## pristine NiSi(010) in the Pnma setting with b as the smallest lattice parameter, F atom (bonded to N; one of 3 alike) of intact adsorbed NF3, 0.89 nm⁻² coverage
r²SCAN+rVV10 results
remark: the thin slab distorts; the surface is metastable, as it has a lower form; at best metastable, as a reacted form is lower
d(F–N): 1.39 Å
vertical offset Δz from the highest non-H atom of the pre-adsorption surface: 3.0 Å

## wurtzite GaN in P63mc, interstitial F, charge +1, C1 symmetry
RPBE at r²SCAN's lattice results
length of the defect's F-N bond: 1.530 Å